Calculated properties

According to r2SCAN with spin–orbit coupling, Tl4InSbCl12 (P4/mmm) has a spin splitting ΔEVB of 0.00 meV, a k-linear spin-splitting coefficient of the valence band of 0.00 eV Å, a magnitude of the conduction-band spin splitting of 0.00 meV and a conduction band spin splitting parameter αc of 0.00 eV Å.
According to r²SCAN, Ag2PdGaF6 (P-1) has a Weiss temperature θW of -0.20 K.
At the r²SCAN level, Y2ZnGa3 (Fmmm) shows an optical reflectivity R at 450 nm of 49 %, an optical reflectivity R at 550 nm of 44 %, an optical reflectivity R at 633 nm of 45 % and an optical reflectivity R at 650 nm of 47 %.
At the r²SCAN level, Zr3PtCu2Al3 (P-62m) shows a G of 80.9 GPa, a Young's modulus E of 204 GPa, a Poisson coefficient of 0.26, a mass per unit volume of 7.37 g/cm^3, a bulk modulus −V(∂P/∂V) of 142 GPa and a Ranganathan–Ostoja-Starzewski anisotropy index of 0.32.
According to r2SCAN+rVV10 shifted to the HSE06 gap, RbKPdS2 (Imm2) has a na(589 nm) of 2.83, an index of refraction for b-polarized light (589 nm) of 2.42 and a RI at 589 nm (along c) of 1.99.
At the r2SCAN+U level, Rb2PuCl6 (Cmc21) shows a saturation magnetization of 0.17 T.
According to r²SCAN, MgHf2Ti3N6 (C2/m) has an imaginary part of the interband dielectric function at 3 eV of 4.1 and an imaginary part of the interband dielectric function at 5 eV of 6.2.
According to r²SCAN, HfMnFe4 (F-43m) has an incompressibility of 136 GPa.
At the r2SCAN+rVV10 level, 1T-Nb2CS2 shows an incompressibility of 76 GPa.
According to r2SCAN+U shifted to the HSE06 gap, CuMg30CrO32 (P4/mmm) has a direct absorption edge (α = 1 μm⁻¹) of 3.50 eV, a computed offset of the absorption onset above the band gap of 0.49 eV, a direct absorption edge (α = 10 μm⁻¹) of 3.54 eV, a linear absorption coefficient (direct transitions, 589 nm) of 0.00 per μm and a limiting efficiency of a 0.5-micrometre-thick solar cell based on the direct absorption spectrum of 1.3 %.
At the r²SCAN level, TiV2Mo5 (I4/mmm) shows a G of 68.3 GPa, a Young's modulus E of 187 GPa, a Poisson coefficient of 0.37, a mass per unit volume of 8.75 g/cm^3, a bulk modulus −V(∂P/∂V) of 235 GPa and a Ranganathan–Ostoja-Starzewski anisotropy index of 0.97.
According to r2SCAN+rVV10, Pb3O2(SO4) (Cmcm) has a Pb 6s electron count per atom (filled states) of 1.8, a Pb 6s-band center vs. VBM (occupied states) of -5.71 eV, a Pb 6p electron count per atom (filled states) of 1.0, a Pb 6p-band center vs. VBM (occupied states) of -2.97 eV, a S 3p electron count per atom (filled states) of 1.2 and a S 3p-band center vs. VBM (occupied states) of -7.06 eV.
At the r²SCAN level, Ca2Pt2Zn (Immm) shows an elastic constant C44 of 26.0 GPa, an elastic constant C55 of 30.7 GPa and an elastic constant C66 of 47.0 GPa.
According to r2SCAN with spin–orbit coupling, C24H18Cl4N2O8 (P-1) has a r²SCAN bandgap including SOC of 0.83 eV.
According to r²SCAN, SrMnRhP2 (I-4m2) has a formation enthalpy of -1.0 eV per atom.
According to r²SCAN, Ba2CaPd9 (R-3m) has a density of states at the Fermi level of 0.82 per eV per atom.
At the r²SCAN level, Sc4Rh2Ir (R-3m) shows a 3d-projected local density of states at the Fermi level per eV per scandium atom of 0.72, a 4d-projected local density of states at the Fermi level per eV per rhodium atom of 0.14 and a 5d-projected local density of states at the Fermi level per eV per iridium atom of 0.099.
At the r²SCAN level, Li2PuSe3 (C2/m) shows a ⟨q_Bader⟩(Li) of 0.91 e, a ⟨q_Bader⟩(Pu) of 1.83 e and a ⟨q_Bader⟩(Se) of -1.21 e.
At the r²SCAN level, Hf3Mn2Ru (Cmmm) shows a formation enthalpy of -0.3 eV per atom.
At the r²SCAN level, Ni3IrSi2 (Pmc21) shows an ωp of 2.86 eV, a Fermi-surface rms average of vF of 3.68 ×10⁵ m/s, a ρ0 × λ of 23.8 ×10⁻¹⁶ Ω m², a lowest plasma frequency ωp of 1.93 eV, a maximum plasma frequency of 3.55 eV and a resistivity scaling figure of merit ρλ for the best axis of 16.0 ×10⁻¹⁶ Ω m².
At the r²SCAN level, AcRuO4Br (C2/m) shows a magnetization M of 0.0 μB/atom.
According to r2SCAN with spin–orbit coupling, CaMgSi (Pnma) has a spin splitting ΔEVB of 0.00 meV, a k-linear spin-splitting coefficient of the valence band of 0.00 eV Å, a magnitude of the conduction-band spin splitting of 0.00 meV and a conduction band spin splitting parameter αc of 0.00 eV Å.
According to HSE, HgCo(CO3)2 (R-3) has a computed band gap of 3.2 eV.
At the HSE level, Li2CeMnCl8 (P2/m) shows a computed band gap of 1.5 eV.